{"compound": "a-InGaZnO4 at a low density of 4.75 g/cm³", "system": "O atom (bonded to 1 In, 1 Ga and 1 Zn; 3.46 Å from the defect) at an O vacancy holding two H (charge +2; as one H on metal and a hydroxyl; the missing O was bonded to 1 Ga and 2 Zn; nearest metals Ga at 1.8 Å, Zn at 2.5 Å, Zn at 2.8 Å, In at 3.1 Å and Ga at 3.7 Å)", "method": "DFT-r2SCAN", "remark": "not checked against measurements; a learned potential made the glass; without the cell's charged background, about 0.2 eV higher per unit of positive charge; with the core hole its sign may differ", "initial-state O 1s binding energy relative to the average for oxygen in the defect-free film [eV]": -0.31, "initial-state O 1s core-level binding energy shift relative to the same atom in the defect-free structure [eV]": 0.17}